Calculations on CuGa3As2Te2 [P-4m2] with r2SCAN+rVV10 yield a degree of elongation of the equilibrium particle shape of 1, an ECS flatness of 1.36, a Wulff area fraction of the main facet family of 56 %, a surface energy weighted by Wulff facet area fractions of 0.67 J/m^2, a 5 nm particle formation energy of -0.231 eV atom⁻¹ and a Wulff shape sphericity Ψ of 0.93.

Calculations on HfZrO4 [P21/c] with r2SCAN+rVV10 yield a degree of elongation of the equilibrium particle shape of 1.17, an ECS flatness of 1.005, a Wulff area fraction of the main facet family of 29 %, a surface energy weighted by Wulff facet area fractions of 1.66 J/m^2, a 5 nm particle formation energy of -3.602 eV atom⁻¹ and a Wulff shape sphericity Ψ of 0.94.

Calculations on Y4As3 [#166] with r2SCAN+D4 yield a degree of elongation of the equilibrium particle shape of 1, an ECS flatness of 1.19, a surface energy weighted by Wulff facet area fractions of 0.85 J/m^2 and a 5 nm particle formation energy of -1.314 eV atom⁻¹.

Calculations on ZnBa3O4 [#167] with DFT (r2SCAN) yield a degree of elongation of the equilibrium particle shape of 1, an ECS flatness of 1.343, a Wulff area fraction of the main facet family of 29 %, a surface energy weighted by Wulff facet area fractions of 0.69 J/m^2, a 5 nm particle formation energy of -2.402 eV atom⁻¹ and a Wulff shape sphericity Ψ of 0.94.

With r2SCAN+rVV10, we obtain for GeTe2 [#122] a degree of elongation of the equilibrium particle shape of 1, an ECS flatness of 1.016, a Wulff area fraction of the main facet family of 89 %, a surface energy weighted by Wulff facet area fractions of 0.34 J/m^2, a 5 nm particle formation energy of 0.077 eV atom⁻¹ and a Wulff shape sphericity Ψ of 0.88.

With DFT (r2SCAN), we obtain for Cd2Dy [#191] a degree of elongation of the equilibrium particle shape of 1, an ECS flatness of 1.25, a surface energy weighted by Wulff facet area fractions of 1.04 J/m^2, a 5 nm particle formation energy of -0.181 eV atom⁻¹, a Wulff shape sphericity Ψ of 0.95 and an A({0001})/A_total from the Wulff construction of 1.7 %.

Calculations on V6O13 [#12] with DFT (r2SCAN) yield a degree of elongation of the equilibrium particle shape of 1.19, an ECS flatness of 1.65, a Wulff area fraction of the main facet family of 48.7 %, a surface energy weighted by Wulff facet area fractions of 0.60 J/m^2, a 5 nm particle formation energy of -2.528 eV atom⁻¹ and a Wulff shape sphericity Ψ of 0.82.

Calculations on In2BiTe4 [#87] with r2SCAN+rVV10 (remark: with most of the surface rearranged) yield a degree of elongation of the equilibrium particle shape of 1.26, an ECS flatness of 1, a surface energy weighted by Wulff facet area fractions of 0.34 J/m^2, a 5 nm particle formation energy of -0.200 eV atom⁻¹ and a Wulff shape sphericity Ψ of 0.94.

With DFT (r2SCAN), we obtain for Hf3NbMn8 [P3m1] a degree of elongation of the equilibrium particle shape of 1.12, an ECS flatness of 1, a Wulff area fraction of the main facet family of 42 %, a surface energy weighted by Wulff facet area fractions of 2.201 J/m^2, a 5 nm particle formation energy of 0.107 eV atom⁻¹ and a Wulff shape sphericity Ψ of 0.97.

With r2SCAN+rVV10, we obtain for Ag2PS3 [#14] (remark: with most of the surface rearranged) a degree of elongation of the equilibrium particle shape of 1.083, an ECS flatness of 1.01, a Wulff area fraction of the main facet family of 28 %, a surface energy weighted by Wulff facet area fractions of 0.42 J/m^2, a 5 nm particle formation energy of -0.187 eV atom⁻¹ and a Wulff shape sphericity Ψ of 0.92.

Calculations on Ti3BiTe [P21/m] with DFT (r2SCAN) yield a degree of elongation of the equilibrium particle shape of 1.15, an ECS flatness of 1.719, a Wulff area fraction of the main facet family of 45 %, a surface energy weighted by Wulff facet area fractions of 0.63 J/m^2, a 5 nm particle formation energy of -0.333 eV atom⁻¹ and a Wulff shape sphericity Ψ of 0.82.

With DFT (r2SCAN), we obtain for BiAg2Pd5 [#139] a degree of elongation of the equilibrium particle shape of 1.01, an ECS flatness of 1, a surface energy weighted by Wulff facet area fractions of 1.149 J/m^2, a 5 nm particle formation energy of -0.016 eV atom⁻¹ and a Wulff shape sphericity Ψ of 0.93.

With r2SCAN+rVV10, we obtain for WO3 [P4/nmm] a degree of elongation of the equilibrium particle shape of 1, an ECS flatness of 1.771, a Wulff area fraction of the main facet family of 68 %, a surface energy weighted by Wulff facet area fractions of 0.65 J/m^2, a 5 nm particle formation energy of -2.237 eV atom⁻¹ and a Wulff shape sphericity Ψ of 0.87.

Calculations on full-Heusler AlFeCo2 with DFT (r2SCAN) yield a degree of elongation of the equilibrium particle shape of 1, an ECS flatness of 1, a surface energy weighted by Wulff facet area fractions of 2.634 J/m^2, a 5 nm particle formation energy of -0.160 eV atom⁻¹ and a Wulff shape sphericity Ψ of 0.96.

With r2SCAN+rVV10, we obtain for ZnGa2SiAs4 [I-42m] a degree of elongation of the equilibrium particle shape of 1.04, an ECS flatness of 1, a Wulff area fraction of the main facet family of 51 %, a surface energy weighted by Wulff facet area fractions of 0.92 J/m^2, a 5 nm particle formation energy of -0.193 eV atom⁻¹ and a Wulff shape sphericity Ψ of 0.95.

Calculations on Au2BaSe2 [#141] with DFT (r2SCAN) (remark: with most of the surface rearranged) yield a degree of elongation of the equilibrium particle shape of 1, an ECS flatness of 1.16, a Wulff area fraction of the main facet family of 53 %, a surface energy weighted by Wulff facet area fractions of 0.37 J/m^2, a 5 nm particle formation energy of -0.927 eV atom⁻¹ and a Wulff shape sphericity Ψ of 0.93.

With DFT (r2SCAN), we obtain for Ta3S4 [#176] a degree of elongation of the equilibrium particle shape of 1.23, an ECS flatness of 1, a Wulff area fraction of the main facet family of 46 %, a surface energy weighted by Wulff facet area fractions of 0.88 J/m^2, a 5 nm particle formation energy of -1.011 eV atom⁻¹ and a Wulff shape sphericity Ψ of 0.94.

Calculations on Sc6Te2S3 [#12] with DFT (r2SCAN) yield a degree of elongation of the equilibrium particle shape of 1.02, an ECS flatness of 1.02, a Wulff area fraction of the main facet family of 65 %, a surface energy weighted by Wulff facet area fractions of 0.562 J/m^2, a 5 nm particle formation energy of -1.451 eV atom⁻¹ and a Wulff shape sphericity Ψ of 0.81.

With DFT (r2SCAN), we obtain for Mn6GeSi [P4/mmm] a degree of elongation of the equilibrium particle shape of 1, an ECS flatness of 1.04, a surface energy weighted by Wulff facet area fractions of 1.68 J/m^2, a 5 nm particle formation energy of -0.050 eV atom⁻¹ and a Wulff shape sphericity Ψ of 0.92.

Calculations on AuPt [#166] with DFT (r2SCAN) yield a degree of elongation of the equilibrium particle shape of 1, an ECS flatness of 1.027, a surface energy weighted by Wulff facet area fractions of 1.33 J/m^2, a 5 nm particle formation energy of 0.198 eV atom⁻¹ and a Wulff shape sphericity Ψ of 0.93.

Calculations on SrV2O5 [Pmmn] with r2SCAN+rVV10 yield a degree of elongation of the equilibrium particle shape of 1.152, an ECS flatness of 1.04, a Wulff area fraction of the main facet family of 36 %, a surface energy weighted by Wulff facet area fractions of 1.05 J/m^2, a 5 nm particle formation energy of -2.841 eV atom⁻¹ and a Wulff shape sphericity Ψ of 0.91.

Calculations on Ga2Si2O7 [#14] with DFT (r2SCAN) yield a degree of elongation of the equilibrium particle shape of 1.19, an ECS flatness of 1.287, a Wulff area fraction of the main facet family of 38 %, a surface energy weighted by Wulff facet area fractions of 0.99 J/m^2, a 5 nm particle formation energy of -2.470 eV atom⁻¹ and a Wulff shape sphericity Ψ of 0.86.

Calculations on ThGe2 [#65] with r2SCAN+rVV10 (remark: with most of the surface rearranged) yield a degree of elongation of the equilibrium particle shape of 1.05, an ECS flatness of 1.16, a Wulff area fraction of the main facet family of 17 %, a surface energy weighted by Wulff facet area fractions of 1.301 J/m^2, a 5 nm particle formation energy of -0.454 eV atom⁻¹ and a Wulff shape sphericity Ψ of 0.96.

Calculations on NiYSi [#62] with DFT (r2SCAN) yield a degree of elongation of the equilibrium particle shape of 1.3, an ECS flatness of 1.09, a Wulff area fraction of the main facet family of 46.8 %, a surface energy weighted by Wulff facet area fractions of 1.35 J/m^2, a 5 nm particle formation energy of -0.641 eV atom⁻¹ and a Wulff shape sphericity Ψ of 0.91.

With r2SCAN+rVV10, we obtain for LaAg4Cd8 [I4/mmm] a degree of elongation of the equilibrium particle shape of 1.01, an ECS flatness of 1, a Wulff area fraction of the main facet family of 23 %, a surface energy weighted by Wulff facet area fractions of 1.062 J/m^2, a 5 nm particle formation energy of -0.013 eV atom⁻¹ and a Wulff shape sphericity Ψ of 0.97.

With r2SCAN+rVV10, we obtain for Cs3Te22 [I4/m] a degree of elongation of the equilibrium particle shape of 1, an ECS flatness of 1.045, a Wulff area fraction of the main facet family of 47 %, a surface energy weighted by Wulff facet area fractions of 0.25 J/m^2, a 5 nm particle formation energy of -0.202 eV atom⁻¹ and a Wulff shape sphericity Ψ of 0.93.

Calculations on Ir5Ru4 [#139] with DFT (r2SCAN) yield a degree of elongation of the equilibrium particle shape of 1.02, an ECS flatness of 1, a surface energy weighted by Wulff facet area fractions of 2.81 J/m^2, a 5 nm particle formation energy of 0.295 eV atom⁻¹ and a Wulff shape sphericity Ψ of 0.92.

Calculations on Nd4Sb3 [I-43d] with r2SCAN+rVV10 yield a degree of elongation of the equilibrium particle shape of 1, an ECS flatness of 1, a surface energy weighted by Wulff facet area fractions of 1.11 J/m^2, a 5 nm particle formation energy of -1.020 eV atom⁻¹, a Wulff shape sphericity Ψ of 0.99 and an A({100})/A_total from the Wulff construction of 8.4 %.

Calculations on Au3YLa [#63] with DFT (r2SCAN) yield a degree of elongation of the equilibrium particle shape of 1.03, an ECS flatness of 1.1, a surface energy weighted by Wulff facet area fractions of 0.98 J/m^2, a 5 nm particle formation energy of -0.726 eV atom⁻¹ and a Wulff shape sphericity Ψ of 0.94.

With DFT (r2SCAN), we obtain for HfSi [#63] a degree of elongation of the equilibrium particle shape of 1.14, an ECS flatness of 1.03, a Wulff area fraction of the main facet family of 72 %, a surface energy weighted by Wulff facet area fractions of 1.692 J/m^2, a 5 nm particle formation energy of -0.614 eV atom⁻¹ and a Wulff shape sphericity Ψ of 0.89.

With r2SCAN+rVV10, we obtain for NiMg3Y [#11] a degree of elongation of the equilibrium particle shape of 1.02, an ECS flatness of 1.07, a Wulff area fraction of the main facet family of 17 %, a surface energy weighted by Wulff facet area fractions of 1.069 J/m^2, a 5 nm particle formation energy of 0.033 eV atom⁻¹ and a Wulff shape sphericity Ψ of 0.96.

With DFT (r2SCAN), we obtain for MoZrN [#129] a degree of elongation of the equilibrium particle shape of 1, an ECS flatness of 1.4, a Wulff area fraction of the main facet family of 54 %, a surface energy weighted by Wulff facet area fractions of 1.858 J/m^2, a 5 nm particle formation energy of -1.043 eV atom⁻¹ and a Wulff shape sphericity Ψ of 0.81.